Computed values

Task: estimate the r2SCAN on r2SCAN+rVV10 geometries result for a surface Hf atom (bonded to 6 O, and to N of the adsorbate; 1.8 Å below the adsorbate-free surface's top heavy atom) beside the adsorbed product of the step O-Hf(NEtMe)3* → O-HfH(NEtMe)2* + MeN=CHMe (earlier: Hf(NEtMe)4 binds at O-H and loses NEtMe as HNEtMe) on hydroxylated monoclinic HfO₂(1̄11) surface (2.3 terminal OH/nm², 2.3 bridging OH/nm²) (adsorbate coverage of 0.76 per nm²) (remark: the product may have lower forms).
Answer: ground-state q_Bader(Hf) 2.65 e and atoms-in-molecules (AIM) charge on Hf with the core vacancy present and its charge counted 2.77 e

Task: estimate the DFT-LDA result for polar orthorhombic HfO₂ (space group 29) with cation-site Al at 6.25% and compensating O vacancies on 1.56% of the O sublattice (film orientation (111), biaxial strain 0%, alloy model: one Hf₃₀Al₂O₆₃ SQS, domain state: single, tensor axes: 1 = long axis, 3 = P direction from the fluorite reference) (remark: not checked against measurements).
Answer: elastic tensor component C44 76 GPa, elastic tensor component C55 74 GPa and elastic tensor component C66 114 GPa